| Crystal | Method | Remark | Result |
|---|---|---|---|
| amorphous Si89Zr11 oxynitride with 76% N | r²SCAN+rVV10 | a learned potential made the glass | harmonic heat capacity at 500 K 0.854 J/g·K; harmonic heat capacity at 600 K 0.914 J/g·K |
| melt-quenched amorphous Al<sub>0.59</sub>Y<sub>0.29</sub>Hf<sub>0.12</sub>O<sub>1.56</sub> | r²SCAN+rVV10 | a learned potential made the glass | harmonic heat capacity at 500 K 0.626 J/g·K; harmonic heat capacity at 600 K 0.653 J/g·K |
| amorphous Si oxynitride with 95% N | r²SCAN+rVV10 | a learned potential made the glass | harmonic heat capacity at 100 K 0.152 J/g·K; harmonic heat capacity at 150 K 0.302 J/g·K; harmonic heat capacity at 200 K 0.444 J/g·K; harmonic heat capacity at 250 K 0.572 J/g·K; harmonic heat capacity at 300 K 0.681 J/g·K; harmonic heat capacity at 400 K 0.845 J/g·K |
| melt-quenched amorphous Ni<sub>0.51</sub>N<sub>0.28</sub>Si<sub>0.21</sub> | r2SCAN | a learned potential made the glass; the alloy has partly unmixed | harmonic heat capacity at 100 K 0.231 J/g·K; harmonic heat capacity at 150 K 0.330 J/g·K; harmonic heat capacity at 200 K 0.399 J/g·K; harmonic heat capacity at 250 K 0.449 J/g·K; harmonic heat capacity at 300 K 0.486 J/g·K; harmonic heat capacity at 400 K 0.534 J/g·K |
| melt-quenched amorphous silicon-carbon-nitrogen-hydrogen (53 at.% Si, 30 at.% C, 7 at.% N and 10 at.% H, 2.502 g/cm3) | r²SCAN+rVV10 | a learned potential made the glass | harmonic heat capacity at 500 K 1.01 J/g·K; harmonic heat capacity at 600 K 1.08 J/g·K |
| melt-quenched amorphous silicon calcium oxynitride (Ca/(Si+Ca) = 0.21, N/(N+O) = 0.18) | r²SCAN+rVV10 | a learned potential made the glass | harmonic heat capacity at 100 K 0.261 J/g·K; harmonic heat capacity at 150 K 0.409 J/g·K; harmonic heat capacity at 200 K 0.533 J/g·K; harmonic heat capacity at 250 K 0.636 J/g·K; harmonic heat capacity at 300 K 0.722 J/g·K; harmonic heat capacity at 400 K 0.851 J/g·K |
| melt-quenched amorphous Te<sub>0.65</sub>Sb<sub>0.35</sub> | r²SCAN+rVV10 | a learned potential made the glass | harmonic heat capacity at 500 K 0.197 J/g·K; harmonic heat capacity at 600 K 0.198 J/g·K |
| melt-quenched amorphous hafnium aluminum zirconium oxynitride (Al/(Hf+Al+Zr) = 0.15, Zr/(Hf+Al+Zr) = 0.08, N/(N+O) = 0.42) | r²SCAN+rVV10 | a learned potential made the glass | harmonic heat capacity at 500 K 0.330 J/g·K; harmonic heat capacity at 600 K 0.342 J/g·K |
| melt-quenched amorphous Zn<sub>0.58</sub>Sn<sub>0.31</sub>Mg<sub>0.11</sub>O<sub>1.31</sub> | r²SCAN+rVV10 | a learned potential made the glass | harmonic heat capacity at 100 K 0.203 J/g·K; harmonic heat capacity at 150 K 0.296 J/g·K; harmonic heat capacity at 200 K 0.368 J/g·K; harmonic heat capacity at 250 K 0.421 J/g·K; harmonic heat capacity at 300 K 0.458 J/g·K; harmonic heat capacity at 400 K 0.505 J/g·K |
| amorphous Zr67Al33 oxide | r²SCAN+rVV10 | a learned potential made the glass | harmonic heat capacity at 500 K 0.625 J/g·K; harmonic heat capacity at 600 K 0.649 J/g·K |
| AsSbSe glass (atomic ratio As:Sb:Se = 17:13:70) | r²SCAN+rVV10 | a learned potential made the glass | harmonic heat capacity at 500 K 0.293 J/g·K; harmonic heat capacity at 600 K 0.294 J/g·K |
| Si23.6La4.4Zr3.4P2.4O66.3 glass | r²SCAN+rVV10 | a learned potential made the glass | harmonic heat capacity at 100 K 0.228 J/g·K; harmonic heat capacity at 150 K 0.344 J/g·K; harmonic heat capacity at 200 K 0.438 J/g·K; harmonic heat capacity at 250 K 0.515 J/g·K; harmonic heat capacity at 300 K 0.580 J/g·K; harmonic heat capacity at 400 K 0.676 J/g·K |
| melt-quenched amorphous ZnInSnO<sub>x</sub> (Zn:In:Sn = 79:13:8) | r²SCAN+rVV10 | a learned potential made the glass | harmonic heat capacity at 100 K 0.215 J/g·K; harmonic heat capacity at 150 K 0.306 J/g·K; harmonic heat capacity at 200 K 0.373 J/g·K; harmonic heat capacity at 250 K 0.422 J/g·K; harmonic heat capacity at 300 K 0.456 J/g·K; harmonic heat capacity at 400 K 0.497 J/g·K |
| amorphous Al54Hf32Zr14 oxide | r²SCAN+rVV10 | a learned potential made the glass | harmonic heat capacity at 100 K 0.150 J/g·K; harmonic heat capacity at 150 K 0.241 J/g·K; harmonic heat capacity at 200 K 0.318 J/g·K; harmonic heat capacity at 250 K 0.379 J/g·K; harmonic heat capacity at 300 K 0.425 J/g·K; harmonic heat capacity at 400 K 0.487 J/g·K |
| melt-quenched amorphous Se-As-Te (30 at.% As and 20 at.% Te, balance Se) | r²SCAN+rVV10 | a learned potential made the glass | harmonic heat capacity at 100 K 0.210 J/g·K; harmonic heat capacity at 150 K 0.244 J/g·K; harmonic heat capacity at 200 K 0.260 J/g·K; harmonic heat capacity at 250 K 0.268 J/g·K; harmonic heat capacity at 300 K 0.273 J/g·K; harmonic heat capacity at 400 K 0.278 J/g·K |
| melt-quenched amorphous In<sub>0.56</sub>W<sub>0.17</sub>Al<sub>0.15</sub>Si<sub>0.12</sub>O<sub>1.81</sub> | r²SCAN+rVV10 | a learned potential made the glass | harmonic heat capacity at 100 K 0.170 J/g·K; harmonic heat capacity at 150 K 0.246 J/g·K; harmonic heat capacity at 200 K 0.306 J/g·K; harmonic heat capacity at 250 K 0.352 J/g·K; harmonic heat capacity at 300 K 0.387 J/g·K; harmonic heat capacity at 400 K 0.435 J/g·K |